Computed values

r2SCAN+U predicts that β-Mn₂O₇V₂ has a frequency of the lowest-lying optical mode of 49 cm⁻¹.
r2SCAN+U+rVV10 gives Li₇O₁₆W₅ [P1, #1] a frequency of the lowest-lying optical mode of 45 cm⁻¹.
r2SCAN+rVV10 gives Al₂O₄Sr [C2, #5] a frequency of the lowest-lying optical mode of 76 cm⁻¹, a maximum phonon frequency ω_max at Γ (with NAC) of 950 cm⁻¹, a total width of the hyperbolic bands of 378 cm⁻¹ and a wavenumber of the lowest infrared-active vibration of 76 cm⁻¹.
r2SCAN+rVV10 predicts that BaIn₂O₄ [Pnma, #62] has a frequency of the lowest-lying optical mode of 59 cm⁻¹, a maximum phonon frequency ω_max at Γ (with NAC) of 560 cm⁻¹, a total width of the hyperbolic bands of 150 cm⁻¹ and a wavenumber of the lowest infrared-active vibration of 89 cm⁻¹.
r2SCAN+U gives SrV4O10 [P-1] a frequency of the lowest-lying optical mode of 76 cm⁻¹.
r2SCAN+U gives CuMnO₄V [Cmcm, #63] a frequency of the lowest-lying optical mode of 50 cm⁻¹.
r2SCAN+U predicts that Fe₂O₆W [Pbcn, #60] has a frequency of the lowest-lying optical mode of 39 cm⁻¹.
r2SCAN+U predicts that Ba2MnTiO5 [Ima2] has a frequency of the lowest-lying optical mode of 86 cm⁻¹.